When Al(CH3)* → Al* + CH3* (NiAl(100), Al-terminated) is calculated with r²SCAN+rVV10//rev-vdW-DF2 (remark: the same calculation in rev-vdW-DF2 missed its lab check; only an estimate, as no saddle converged), the Ea from the adsorbed reactant is 0.82 eV.

When an H interstitial defect near the SiO2–GaN(1-100) interface (0.1 Å from interface 1 in a-SiO2, bonded to 1 O for q = +1 and to 1 Si for q = -1) is calculated with HSE06 hybrid DFT (remark: one site in one model; the H stays a proton, with its electrons on the stack's own atoms; its depth differs with its charge; this method missed its lab check), the effective U for charge state 0 is -1.01 eV.

We ran rev-vdW-DF2 on AlH(CH3)2 adsorbed on the CH2CHCH2-precovered (2.9 nm⁻²), Al/Ir-terminated IrAl(110) surface (lateral cell area: 1.02 nm²) and found that its shortest Al-Ir distance (adsorbate Al, surface Ir) is 2.52 Å, its shortest Al(adsorbate)–Al(surface) bond length is 3.04 Å, its shortest H-Ir distance (adsorbate H, surface Ir) is 1.65 Å, its longest Al-C bond length in the adsorbate is 2.00 Å and its Al-H bond length of the adsorbed species is 2.03 Å.

We ran PBEsol on HSE06 geometries on the vacancy–hafnium complex (V_La–Hf_La) in hexagonal lanthanum oxide (charge -3, spin 1/2, about C1 symmetry, nucleus: La with 7 O at 2.33 to 2.75 Å, 6.8 Å from the atom with the most spin) (remark: not fully relaxed; probably depends on the cell's size; the isotropic part lacks core polarization) and found that its isotropic HFCC for lanthanum-139 is 15.0 MHz and its ¹³⁹La dipolar hyperfine term A_dip (A∥ = A_iso + 2A_dip) is -0.29 MHz.

We ran PBEsol on r²SCAN geometries on Zn_i in amorphous MgSiO3 (q = +2, mean over supercells) (remark: not checked against measurements; a learned potential made the glass; a lower path may be missing) and found that its barrier to diffuse 10 Å from its lowest-energy site is 2.45 eV.

When the oxygen–calcium complex (O_N–Ca_Al) in wurtzite aluminum nitride (charge +1, spin 1/2, about C1 symmetry, nucleus: N with 3 Al at 1.90 to 1.94 Å and 1 Ca at 2.22 Å, with the most spin) is calculated with DD-PBE0 on HSE06 geometries, the isotropic hyperfine parameter A_iso of ¹⁴N is 22.7 MHz, the ¹⁴N dipolar HFCC A_dip (A∥ = A_iso + 2A_dip) is 35.7 MHz, the e²Qq/h (¹⁴N) is 5.23 MHz and the Voronoi atomic spin population ρ is 0.753 electrons.

We ran LAK on r²SCAN geometries on an O atom (bonded to 3 Ga; 2.37 Å from the defect) at an O vacancy holding one H (charge +1; as H on metal; the missing O was bonded to 3 Ga; nearest metals Ga at 1.9 Å, Ga at 2.3 Å, Ga at 2.7 Å, Ga at 2.9 Å and Ga at 2.9 Å) in amorphous In-Ga oxide (In:Ga = 1:2) (remark: such values missed their lab check; a learned potential made the glass) and found that its ¹⁷O quadrupolar coupling constant C_Q is 6.50 MHz.

When a single Mn adatom at a close-packed step on the Al(100) surface is calculated with DFT (PBEsol) (remark: the adatom is metastable, as it's lower once it enters or rearranges the surface), the ΔE(terrace → step foot) is -0.332 eV.

We ran HSE06 hybrid DFT on Co on Sn's site in rutile SnO2 in P42/mnm (charge -1, spin 2, about D2h symmetry, nucleus: Sn with 6 O at 2.04 to 2.09 Å, 3.15 Å from the atom with the most spin, mean of 2 alike) and found that its Voronoi atomic spin population ρ is 0.000 electrons, its spin-up minus spin-down s occupation in the atom's PAW sphere is -0.003 electrons and its f component of the site's PAW-sphere spin magnetisation is 0.001 electrons.

When an O atom (bonded to C and Zr; accepting an H bond from O; one of 4 alike) of intact adsorbed Zr(OEt)4 on α-cristobalite SiO2(101) with 4.9 single silanols per nm² (coverage 0.61 per nm²) is calculated with r²SCAN on r²SCAN+rVV10 geometries, the ground-state partial charge on O from Bader analysis is -1.21 e, the QTAIM charge of O in the presence of the core hole, including the hole's charge is -0.72 e, the screening electrons gained by the adsorbate with the core hole (Bader count, which overstates charge transfer) is 0.09 and the range (max − min) of O 1s shifts over like atoms in the initial-state approximation is 0.19 eV.

When F on O's site in amorphous Ga-Zn oxide (Ga:Zn = 5:1) (at an O site originally bonded to Ga at 1.85 Å, Ga at 1.86 Å, Ga at 1.96 Å, Fermi level at the conduction band minimum, against ½F2 and ½O2) is calculated with HISS (remark: a learned potential made the glass; not checked against measurements; one site in one model; may include the glass's own relaxation; includes a lasting rearrangement of the glass), the energy of formation for charge state +1 is 0.34 eV.

When the gas-phase dissociative ionization e⁻ + Ge(MeCp)2 → Ge(MeCp) + MeCp⁺ + 2 e⁻ is calculated with B2GP-PLYP-D3(BJ)//ωB97X-D3(BJ) (remark: not checked against measurements; a ground state's spin is unsure), the thermodynamic threshold energy at 0 K is 10.73 eV.

When bismuth replacing hafnium (Bi_Hf) in hafnium silicate in I41/amd, No. 141 (spin-polarized, total moment 0 μB at charge state +1 and 1 μB at charge state 0) is calculated with r2SCAN meta-GGA, the offset ΔQ of the potential energy curve minima for charge states +1 and 0 is 1.40 amu^½ Å and the largest atom displacement on changing charge state, +1/0 is 0.08 Å.

We ran r²SCAN on HSE06 geometries on Y on Hf's site next to interstitial H in HfZrO4 in Pc (polar orthorhombic phase, Hf and Zr in alternate (001) planes, charge +1, spin 1/2, about C1 symmetry, nucleus: Hf with 7 O at 2.07 to 2.16 Å and 1 H at 2.42 Å, 3.22 Å from the atom with the most spin) and found that its Voronoi atomic spin population ρ is -0.005 electrons.

When nitrogen replacing selenium (N_Se) in antimonselite (antimony selenide) (4c Wyckoff site, 3-fold coordinated by antimony at 2.87 Å on average, optimal growth conditions for incorporation, nitrogen and selenium chemical potentials of -1.03 and -0.48 eV relative to the pure elements) is calculated with r²SCAN+rVV10 with HSE06 band edges (remark: not checked against measurements), the E_f(q = +4, EF = E_VBM) is 2.18 eV, the E_f(q = +3, EF = E_VBM) is 2.39 eV, the E_f(q = +2, EF = E_VBM) is 2.66 eV, the E_f(q = +1, EF = E_VBM) is 2.62 eV, the E_f(q = -1, EF = E_VBM) is 3.27 eV and the formation energy for EF in the middle of the band gap is 2.56 eV.

When H3PO4-mediated Si–O bond scission in the SiO2 model cluster Si(OH)F2-OSiH3 in water (4 added explicit waters, c(etchant) = 1 mol/L, along the associative path) is calculated with LC-ωPBE-D3(BJ)/SMD//B3LYP-D4 (remark: this method missed its lab check; in ωB97M-V/SMD it lies below a neighboring minimum, so is no barrier from that side), the ΔG(separated reactants → TS2) at 25 °C (H transfer) is 32.7 kJ/mol.

We ran ωB97M-V//ωB97X-D3(BJ) on bond scission in a free Fe(CO)4(N2) molecule to form Fe(CO)4 and N2 (remark: not checked against measurements; the double hybrid and the other functionals disagree; a ground state's spin is unsure) and found that its D_0 is 0.36 eV.

We ran HSE06 hybrid DFT on vanadium replacing aluminum in rhombohedral perovskite lanthanum aluminate (spin-polarized, total moment 1 μB at charge state +1 and 2 μB at charge state 0) and found that its offset ΔQ of the potential energy curve minima for charge states +1 and 0 is 1.99 amu^½ Å and its largest atom displacement on changing charge state, +1/0 is 0.12 Å.

We ran r2SCAN meta-GGA on Mo_i in amorphous Ga2O3 (charge state q = +5, electron chemical potential at midgap, average over the cells' most stable sites) (remark: not checked against measurements; a learned potential made the glass; charge or spin leaves the guest in some cells) and found that its heat of solution relative to bulk Mo is -2.57 eV and its formation energy with μ_Mo set to the energy of an isolated Mo atom is -8.19 eV.

We ran RPBE on r²SCAN+rVV10 geometries on a shorted capacitor of wurtzite Al0.67Sc0.33N (0001) between Ti-ended TiN(111) electrodes (8 cation planes thick, ordered alloy with zigzag chains of the rarer cation, rock-salt TiN strained to fit the film, single domain, with Y in place of all the outermost cations at its top interface, polarized away from the top interface) (remark: not checked against measurements; the electrode is strained by up to 5.6%; carriers spilled into the film in r2SCAN+rVV10, so barriers and fields reflect a pinned band edge, not the interface) and found that its E⊥ in the film (normal to the film plane, negative if opposing P) is 13.8 MV/cm.

When the band of the antisymmetric deformation of CH3 bonded to C (mixed with the scissor of CH2 bonded to C and N; 4 modes per cell) at the reacting site before the step O-SiH2(NEt2)* + H2O → O-SiH2(OH)* + HNEt2 (earlier: SiH2(NEt2)2 binds at O-H and loses NEt2 as HNEt2) on a-InGaZnO4 with 6.9 surface OH sites per nm² (A_cell = 1.2 nm²) is calculated with DFT (PBEsol) (remark: not checked against measurements; one small patch, and a learned potential made the glass), the infrared band strength per cell for out-of-plane polarisation is 5.3 km/mol.

We ran DFT (PBEsol) on an ordered alloy with S on 1 of 16 Ru sites in ruthenium in P63/mmc, No. 194 (neutral Ru15S cell of symmetry Pm, in tension along [0001], other stresses relaxed) (remark: the cell distorts with no load, and only one orientation of that was followed) and found that its σ_true at 1% tensile strain is 4.55 GPa, its σ_true at 2.5% tensile strain is 11.1 GPa, its σ_true at 5% tensile strain is 20.8 GPa, its σ_true at 7.5% tensile strain is 28.3 GPa, its σ_true at 8.8% tensile strain is 30.5 GPa and its σ_true at 9.4% tensile strain is 31.2 GPa.

When an O atom (bonded to 2 Ga and 2 Zn at 1.84 to 2.22 Å) in a-Ga-Zn-O (cation ratio Ga:Zn = 1:1) (pristine structure from quench run 7) is calculated with HSE06 on r²SCAN geometries (remark: such values missed their lab check; a learned potential made the glass), the ¹⁷O quadrupolar coupling constant C_Q is -4.24 MHz.

When the reaction SiH2Cl2* → SiH2Cl* + Cl* on Si-terminated IrSi(011) (axes b < a < c) precovered with 5.1 F per nm² (lateral cell area: 1.57 nm²) is calculated with harmonic transition-state theory on RPBE//rev-vdW-DF2 (remark: only an estimate, as no saddle converged), the 300 °C reverse rate constant per site at unit coverages, log10(k/s⁻¹) is 6.8.